DFT results

Pt₂Cu₃ (P4₂/m, No. 84), (110) surface plane, 8.2 Å film by r²SCAN+SOC => calculated band-gap energy 0.00 eV
LaIrSn₃ (I4mm, No. 107) by GGA-PBEsol => calculated band-gap energy 0.00 eV
CuHgInTe₃ (Cm, No. 8) by HISS => calculated band-gap energy 0.84 eV
PbCd₂STe₂ (P3m1, No. 156), (112̄0) surface plane, 11.7 Å film by HSE => calculated band-gap energy 2.22 eV
AgIn₄ (I4/m, No. 87), (001) surface plane, 4.9 Å film by r²SCAN => calculated band-gap energy 0.00 eV
Ca₄Rh₄SnSi₂GeN₄ (Pm, No. 6) by HSE => calculated band-gap energy 0.00 eV
NbSn₂S₄Se₂ (C2/m, No. 12), 2D slab, 1 layer by HISS => calculated band-gap energy 0.00 eV
VGa₃ (I4/mmm, No. 139), (100) surface plane, 5.5 Å film by LDA => calculated band-gap energy 0.00 eV